First-principles data

Cl₄HfI₄Zr (No. 3) by GLLB-SC (remark: doubtful) => m_e* 1.86 m_e
Sn3SiO8 (Cmmm), +3% biaxial strain in the (100) plane, other dimensions held by BLYP => m_e* 0.16 m_e
CoLiOSe (No. 160), at 6 gigapascals by r2SCAN => m_e* 2.09 m_e
B₂N₃Sb (No. 193) by rev-vdW-DF2 => m_e* 0.28 m_e